{"compound": "amorphous oxide with a metal composition of In:Ga:Zn = 1:4:1", "system": "O atom (bonded to 4 Ga; 3.91 Å from the defect) at an O vacancy holding two H (charge +2; as one H on metal and a hydroxyl; the missing O was bonded to 2 Ga and 1 Zn; nearest metals Ga at 1.9 Å, Ga at 2.2 Å, Zn at 2.6 Å, Ga at 3.0 Å and Ga at 3.6 Å)", "method": "LAK on r²SCAN geometries", "remark": "such values missed their lab check; a learned potential made the glass", "quadrupole coupling C_Q of ¹⁷O [MHz]": 1.50}
{"compound": "Ga₂O₃ (amorphous)", "system": "O atom (bonded to 3 Ga; 3.63 Å from the defect) at an O vacancy (charge 0; the missing O was bonded to 3 Ga; nearest metals Ga at 1.7 Å, Ga at 1.7 Å, Ga at 2.1 Å, Ga at 3.1 Å and Ga at 3.2 Å)", "method": "DFT-r2SCAN", "remark": "such values missed their lab check; a learned potential made the glass", "quadrupole coupling C_Q of ¹⁷O [MHz]": 5.09, "field-gradient asymmetry η": 0.71}
{"compound": "amorphous InGaO_x (In/Ga = 1/2)", "system": "O atom (bonded to 3 Ga; 2.69 Å from the defect) at interstitial H (charge -1; as H on metal; nearest metals Ga at 1.6 Å, Ga at 1.8 Å, Ga at 2.9 Å, Ga at 3.1 Å and In at 3.2 Å)", "method": "DFT-r2SCAN", "remark": "such values missed their lab check; a learned potential made the glass; usually not the lowest form at this charge; includes a lasting rearrangement of the glass", "quadrupole coupling C_Q of ¹⁷O [MHz]": 6.00, "field-gradient asymmetry η": 0.41}
{"compound": "amorphous oxide with a metal composition of In:Ga:Zn = 10:1:1", "system": "O atom (bonded to 2 In and 1 Zn; 3.39 Å from the defect) at an O vacancy (charge 0; the missing O was bonded to 2 In, 1 Ga and 1 Zn; nearest metals In at 1.4 Å, Ga at 1.7 Å, In at 2.5 Å, Zn at 2.6 Å and In at 3.5 Å)", "method": "LAK on r²SCAN geometries", "remark": "such values missed their lab check; a learned potential made the glass", "quadrupole coupling C_Q of ¹⁷O [MHz]": -5.20}